Computed values

low-density amorphous InGaZnO4 (4.75 g/cm³), O atom (bonded to 3 In; 3.05 Å from the defect) at an O vacancy holding one H (charge +1; as H on metal; the missing O was bonded to 3 In; nearest metals In at 2.0 Å, In at 2.2 Å, In at 2.3 Å, Ga at 3.2 Å and Zn at 3.6 Å) by HSE06 on r²SCAN geometries (remark: such values missed their lab check; a learned potential made the glass) -> nuclear quadrupole coupling constant C_Q of ¹⁷O 6.08 MHz